DFT results

revPBE predicts that PtFeCo5Ni (space group Immm) (remark: doubtful: it includes the strain energy of another functional's geometry) has a mixing energy relative to PtFeNi6 and PtFeCo6 in the Fm-3m structure of -0.150 meV per atom.